Simulation summary

| compound | space group | case | expt. | method | remark | result |
|---|---|---|---|---|---|---|
| CrB-type BV | - | (001) surface plane, 5.9 Å thick | bulk BV (Cmcm): band gap 0 eV (metallic, no gap) | DFT-PBE | - | calculated E_gap 0.00 eV |
| LiC | Immm | (010) surface, 16.9 Å film | - | PBEsol+D3 | - | calculated E_gap 2.64 eV |
| C₂SiZr | P3m1 | (112̄0) surface plane, 8.2 Å thick | - | DFT-PBEsol | doubtful: the cells may differ in a second way, such as a distortion that only some of them made, so their differences needn't come from the stated change | conduction band minimum below the vacuum level 3.17 eV |
| GeO₃Pt | Cc | (010) surface plane, 11.7 Å thick | - | DFT-PBEsol | - | conduction band minimum below the vacuum level 5.46 eV |
| Hg₂SSe | P3m1 | substitutional bismuth impurity at the sulfur site (site 1 of 2), sublattice concentration 1/8 | - | r²SCAN+rVV10 | doubtful: the moment doesn't fit the electron count, so bands are partly filled on this k-mesh | total magnetic moment per cell 0.667 μB; largest atomic spin magnetic moment 0.121 μB |
| GeO₈SiZr₂ | I4̄ | - | - | PBE0 | - | calculated largest energy gap near the Fermi level 6.691 eV; calculated energy gap between occupied and unoccupied states 6.691 eV |
| AsIn₃P₂ | P3m1 | neutral vacant phosphorus site (site 1 of 2), 24 atoms/cell | - | DFT-PBEsol | doubtful: the moment doesn't fit the electron count, so bands are partly filled on this k-mesh | total magnetic moment per cell 0.776 μB; largest atomic spin magnetic moment 0.038 μB |
| BiSb₃Sn₂Te₈ | Cm | two-dimensional crystal, number of layers: 2 | - | HSE06@PBE | - | calculated E_gap 0.60 eV |